DFT results

When the reaction Al(N(CH3)2)3* → Al(N(CH3)2)2* + N(CH3)2* on Al-terminated γ-TiAl(110) is calculated with r²SCAN+rVV10//rev-vdW-DF2 (remark: this method puts whole depositions too far uphill; the slab's lower magnetic state isn't used), the energy change of the surface reaction, each species adsorbed on its own is -0.31 eV.

When the dissociation of adsorbed SiH₃F into adsorbed SiH₃ and F on the Ni/Si-terminated NiSi(111) surface is calculated with RPBE//rev-vdW-DF2 (remark: the reactant is unbound in this method, so this means little), the forward barrier E_a,fwd, referenced to the adsorbed reactant is 0.83 eV.

When Cr on Hf's site in HfO2 [P42/nmc] is calculated with r²SCAN (remark: this charge state isn't settled), the nearest-neighbour distance d_NN of Cr (neighbour: O), charge +2 is 1.67 angstrom, the Δr(Cr) from the lattice site, q = +2 is 0.00 angstrom, the nearest-neighbour distance d_NN of Cr (neighbour: O), charge +1 is 1.73 angstrom, the Δr(Cr) from the lattice site, q = +1 is 0.00 angstrom, the nearest-neighbour distance d_NN of Cr (neighbour: O), charge -2 is 2.06 angstrom and the Δr(Cr) from the lattice site, q = -2 is 0.24 angstrom.

We ran r²SCAN + SOC + Boltzmann transport with a constant relaxation time on SnTa₃S₆ [P6₃/mcm, no. 193] (at the r2SCAN equilibrium geometry) (remark: the same calculation in r2SCAN missed its lab check on Hall coefficients for a constant mean free path; so anisotropic that a polycrystal's value can lie far from the mean; numerically unsure, as it hardly conducts in one direction) and found that its low-field ordinary Hall constant at 295 K for a field applied along the a direction (positive if hole-like) is 10.4 ×10⁻¹⁰ m³/C, its initial slope dρ_H/dB of the ordinary Hall resistivity at 295 K for B ∥ c (negative if electron-like) is 14.2 ×10⁻¹⁰ m³/C and its orientation-averaged normal Hall coefficient at 295 K (low field, negative for n-type conduction) is 11.6 ×10⁻¹⁰ m³/C.

We ran transition-state theory on ωB97M-V//r²SCAN+rVV10 on the reaction O-[C3H9Si]* + Zr(NMe2)4 → O-Zr(NMe2)3* + [C3H9Si]NMe2 (Zr(NMe2)4 = tetrakis(dimethylamido)zirconium) at a full inhibitor layer of (dimethylamino)trimethylsilane (bound by SiMe3(NMe2) + H* → SiC3H9* + C2H7N; 3.0 per nm²) on hydroxylated m-ZrO₂(1̄11), bridging OH coverage 4.5 nm⁻² (1.33 nm² slab cell, gas phase at 10 Pa) (remark: not checked against measurements; a higher saddle may lie on the way; from a constrained structure, not a true saddle; with estimated vibrations) and found that its log10 of the surface reaction rate constant relative to the adsorbed state, k in s⁻¹, T = 250 °C is -26.9.

We ran rev-vdW-DF2 on interstitial vanadium inside the layer in free-standing monolayer 2H-MoS2 and found that its equilibrium charge state at midgap is 0.00 e.

We ran r²SCAN+rVV10 on the reaction Hf* + 4 F* + 2 NH3(g) → Hf vacancy + HfF4(NH3)2(g) at a top Hf atom (originally bonded to 6 F) on amorphous HfF₄ model (1.39 nm^2 surface supercell) (remark: not checked against measurements; one site of one small amorphous model) and found that its energy of the overall reaction per atom removed is 0.95 eV.

We ran r²SCAN+rVV10 on ZrO₂ (monoclinic, P21/c) with an overall La cation-site occupancy of 12.5%, a compensating O-site vacancy fraction of 3.12% and dopants filling in sequence consecutive cation planes parallel to the polar phase's ac plane (Zr₂₈La₄O₆₂ supercell, zero stress) (remark: not checked against measurements) and found that its energy relative to the polar o-phase (Pca2_1) is -4.1 meV per formula unit.